Calculated properties

The (110) facet of chalcopyrite magnesium silicon arsenide was studied in the study of adsorption in HSE06+D4 (starting from r²SCAN+rVV10's structures), where its E<sub>ads</sub> of H<sub>2</sub>O (HSE06+D4) equals -1.41 eV. Within the study of adsorption in HSE06+D4 (starting from r²SCAN's structures), the (0001) surface of NiSnO3 in R-3 (slab: large) is found to have an E<sub>ads</sub> of H<sub>2</sub>O (HSE06+D4) of -0.84 eV. Within the study of adsorption in HSE06+D4 (starting from r²SCAN's structures), the (10-11) facet of 9R-barium manganite in #166 is found to have an E<sub>ads</sub> of H<sub>2</sub>O (HSE06+D4) of -1.00 eV. The (111) facet of spiroffite-type Co<sub>2</sub>Te<sub>3</sub>O<sub>8</sub> was studied in the study of adsorption in HSE06+D4 (starting from r²SCAN's structures), where its E<sub>ads</sub> of H<sub>2</sub>O (HSE06+D4) equals -0.92 eV, its E<sub>ads</sub> of NH<sub>3</sub> (HSE06+D4) equals -1.02 eV and its E<sub>ads</sub>(H<sub>2</sub>O) − E<sub>ads</sub>(NH<sub>3</sub>) (HSE06+D4) equals 0.10 eV. The (100) facet of GaSr<sub>2</sub>SbO<sub>6</sub> in #87 was studied in the study of adsorption in HSE06+D4 (starting from r²SCAN's structures), where its E<sub>ads</sub> of H<sub>2</sub>O (HSE06+D4) equals -1.02 eV. The (110) facet of BeZnTe<sub>2</sub> in #122 (slab: large) was studied in the study of adsorption in HSE06+D4 (starting from r²SCAN+rVV10's structures), where its E<sub>ads</sub> of H<sub>2</sub>O (HSE06+D4) equals -1.17 eV. The (100) facet of NiAg<sub>2</sub>F<sub>4</sub> in #14 was studied in the study of adsorption in HSE06+D4 (starting from r²SCAN's structures), where its E<sub>ads</sub> of H<sub>2</sub>O (HSE06+D4) equals -0.70 eV. The (100) facet of Cu<sub>2</sub>RbSb<sub>2</sub> in #12 (slab: large) was studied in the study of adsorption in HSE06+D4 (starting from r²SCAN's structures), where its E<sub>ads</sub> of H<sub>2</sub>O (HSE06+D4) equals -0.65 eV, its E<sub>ads</sub> of NH<sub>3</sub> (HSE06+D4) equals -0.52 eV and its E<sub>ads</sub>(H<sub>2</sub>O) − E<sub>ads</sub>(NH<sub>3</sub>) (HSE06+D4) equals -0.126 eV.